DFT results

an antiparallel bilayer of GaSe-type AlSe on ZrS2 in AbC CbbC stacking (anion positions in capital letters, lowest plane first, strained to remove the lattice mismatch) was studied in rev-vdW-DF2 (remark: not checked against measurements; sensitive to the choice of valence shells), where its energy relative to AbC AccA stacking equals 68.17 meV per unit cell and its vdW gap d_vdW (atomic plane to atomic plane) equals 3.620 angstrom.
Within r2SCAN+rVV10, a bilayer of GaSe-type Ga2SSe (Se-Ga-Ga-S from the bottom) on ZrS2 midway between AbC AccA and AbC BaaB stacking (anion positions in capital letters, lowest plane first, strained to remove the lattice mismatch) (remark: not checked against measurements) is found to have an energy relative to AbC AccA stacking of 19.11 meV per unit cell, a vdW gap d_vdW (atomic plane to atomic plane) of 3.275 angstrom and an electrostatic potential difference (vacuum above minus vacuum below) of -151.1 mV.
Within r2SCAN+rVV10, a bilayer of GaSe-type GaInS2 (S-In-Ga-S from the bottom) on SnS2 in AbC CbbC stacking (anion positions in capital letters, lowest plane first, strained to remove the lattice mismatch) (remark: not checked against measurements) is found to have an energy relative to AbC AccA stacking of 71.16 meV per unit cell, a vdW gap d_vdW (atomic plane to atomic plane) of 3.743 angstrom and an electrostatic potential difference (vacuum above minus vacuum below) of 414.3 mV.
a bilayer of GaSe-type Ga2SSe (S-Ga-Ga-Se from the bottom) on HfS2 midway between AbC AccA and AbC BaaB stacking (anion positions in capital letters, lowest plane first, strained to remove the lattice mismatch) was studied in HSE06-D3(BJ) on r2SCAN+rVV10 geometries (remark: not checked against measurements; sensitive to the layer spacing, which this method didn't relax), where its energy relative to AbC AccA stacking equals 23.94 meV per unit cell.